According to DFT-PBEsol, Mo solute at the Σ9 (221)[1-10] STGB in fcc Ir (solute coverage 1.13 atoms/nm²) (remark: the same calculation in r2SCAN missed its lab check) has a solute segregation energy from its most stable site in bulk Ir to the most favourable segregation site (negative for exothermic segregation) of -0.19 eV.